Compound & Space group & Case & Functional & Remark & Result \\
\hline
tetragonal Pt$_{2}$NiGa & P4/mmm & - & LDA & - & energy of formation -0.45 eV/atom \\
hexagonal CoCN$_{2}$ & P6$_{3}$/mmc & - & r²SCAN & - & energy of formation 0.18 eV/atom \\
triclinic C$_{6}$H$_{6}$In$_{2}$Br$_{2}$Se$_{4}$ & P$\bar{1}$ & at 1 GPa & r2SCAN+D3(BJ) & - & computed band gap 3.05 eV \\
trigonal HfZr$_{2}$Mn$_{3}$ & P$\bar{3}$m1 & ISPIN = 1 & MS0 & doubtful: the average over energy may be far from the value at the Fermi level itself, and can even change the other way & density of states within about 0.4 eV of the Fermi level 1.437 states/eV per atom \\
orthorhombic Mn$_{3}$Cu$_{2}$Ag$_{3}$ & Immm & - & PET-OMat-S (machine-learned potential) & - & energy of formation 0.21 eV/atom \\
monoclinic Ta$_{2}$CrWN$_{2}$ & P2$_{1}$/m & - & SevenNet-0 (machine-learned potential) & without LO-TO splitting & top optical phonon 574 cm-1 \\
rhombohedral As$_{2}$STe$_{2}$ & R$\bar{3}$m & constrained to the Sc$_{2}$STe$_{2}$ lattice & HSE & - & computed band gap 0.95 eV \\
hexagonal Fe$_{2}$Ag$_{3}$Ge & P6$_{3}$/mmc & - & SevenNet-l3i5 (machine-learned potential) & - & elastic constant C44 20.59 GPa; Poisson's ratio (Hill average) 0.399; longitudinal speed of sound in a polycrystal 3.290 km/s; transverse speed of sound in a polycrystal 1.351 km/s; elastic Debye temperature 177.2 K \\
Al2SeS & R3m & - & rev-vdW-DF2 & - & elastic constant C13 10.58 GPa; elastic constant C33 35.84 GPa; elastic constant C44 8.97 GPa; Poisson's ratio (Hill average) 0.251 \\
rhombohedral Cr$_{3}$W$_{3}$Ge$_{2}$ & R32 & constrained to the V$_{3}$Cr$_{3}$Ge$_{2}$ lattice & r²SCAN & - & density of states within about 0.2 eV of the Fermi level 0.532 states/eV per atom \\
hexagonal InSb & P$\bar{6}$m2 & constrained to the InBi lattice & HSE & doubtful: it relaxed to a cell whose proportions differ from the given one's by over 8% & density of states within about 0.2 eV of the Fermi level 0.456 states/eV per atom; mean Fermi velocity 11.71 10⁵ m/s \\
orthorhombic Cd$_{2}$AlNS$_{2}$ & Cmc2$_{1}$ & - & PET-MAD-S 1.6 (machine-learned potential) & without LO-TO splitting & top optical phonon 822 cm-1 \\
γ-Ti$_{3}$O$_{5}$ & - & +1.5% [010]/[100] shear strain & GGA-PBEsol & - & energy relative to the unstrained cell 0.564 meV/atom; shear stress 1.099 GPa \\
monoclinic B$_{6}$P$_{5}$As & Cm & - & r²SCAN & doubtful & mean electron mass 0.30 m_e \\
tetragonal Sr$_{2}$RhCoSi$_{2}$ & P$\bar{4}$m2 & +1.2% (001) biaxial strain & TM & - & density of states within about 0.2 eV of the Fermi level 0.531 states/eV per atom \\
TaI5 & P-1 & at 6 GPa & rev-vdW-DF2 & - & volume 31.0 Å³/atom \\
monoclinic Ru$_{2}$CuAl$_{6}$ & C2/c & - & r²SCAN & - & density 4.803 g/cm³; mean distance to the nearest neighbour 2.508 Å; lattice constant a 7.153 Å; lattice constant b 12.37 Å; lattice constant c 7.085 Å; β of the conventional cell 109.4 ° \\
KAlO2 & Pbca & +1.6% biaxial strain in the (001) plane & HSE & - & mean electron mass 0.43 m_e \\
Zr2V2CN3 & Cmmm & - & GGA-PBEsol & - & energy of formation -1.28 eV/atom \\
V2CrB6 & P6/mmm & - & LDA & doubtful & energy of formation -0.66 eV/atom \\
Y3TiCo8 & R3m & at 2.5 GPa & r²SCAN & doubtful: the average over energy may be far from the value at the Fermi level itself, and can even change the other way & density of states within about 0.4 eV of the Fermi level 0.833 states/eV per atom \\
monoclinic In$_{3}$GaP$_{3}$As & Cm & - & r²SCAN & - & volume 24.9 Å³/atom \\
tetragonal Sr$_{3}$Fe$_{2}$O$_{4}$F$_{2}$ & I4/mmm & - & r²SCAN & - & density 5.165 g/cm³; mean distance to the nearest neighbour 2.209 Å; lattice constant a 3.933 Å; lattice constant c 19.81 Å; mean distance from the F site to its 14 nearest neighbours 3.011 Å \\
hexagonal WV$_{3}$C$_{2}$N$_{2}$ & P$\bar{6}$m2 & - & PET-OMat-S (machine-learned potential) & - & bulk modulus 312 GPa \\
Nb5Mn4Ru & P4/mmm & +3% biaxial strain in the (001) plane & GGA-PBEsol & - & energy relative to the unstrained cell 34.63 meV/atom; mean in-plane stress, positive in tension 12.76 GPa \\
monoclinic Na$_{2}$YLaTe$_{4}$ & P2/m & - & HSE & - & energy of formation -1.58 eV/atom \\
Pt2Ni2AgRu3 & P1 & - & GGA-PBEsol & doubtful: it relaxed to a cell whose proportions differ from the given one's by over 8% & density of states within about 0.4 eV of the Fermi level 1.352 states/eV per atom; energy relative to the I4mm order -33.73 meV/atom \\
triclinic ZnSnGePAs & P1 & - & GGA-PBEsol & - & lowest optical phonon at the zone centre (negative if imaginary) 58.64 cm⁻¹ \\
monoclinic C$_{4}$Se$_{6}$ & P2$_{1}$/c & - & MGGAC & doubtful & mean electron mass 1.64 m_e \\
monoclinic AlNi & C2/m & -3% (001) biaxial strain & r²SCAN & - & longest distance from Ni to its first shell of neighbours 2.773 Å; strain normal to the (001) plane 2.292 % \\
Ni5Si & Cmmm & +1.6% biaxial strain in the (001) plane & GGA-PBEsol & - & volume 10.5 Å³/atom \\
Ti2Fe2Rh2InAl & P-4m2 & - & r²SCAN & - & bulk modulus 202 GPa \\